Formula	System	Method	Remark	Result
a single Mn adatom on Au(111)	-	r²SCAN+rVV10	-	place-exchange energy with a surface atom -0.547 eV
a-In–Ga–Zn–O with cation ratio In:Ga:Zn = 2:1:1	O atom (bonded to 2 In and 1 Ga; 3.02 Å from the defect) at interstitial H (charge -1; as a hydroxyl; nearest metals Zn at 2.4 Å, Zn at 2.4 Å, Ga at 2.8 Å, In at 2.9 Å and Ga at 3.0 Å)	LAK on r²SCAN geometries	such values missed their lab check; a learned potential made the glass; it may ionize in a larger cell; metals trap two of the electrons, and in HSE06 such forms are almost never as stable as charge +1	¹⁷O NMR quadrupolar coupling parameter C_Q 4.96 MHz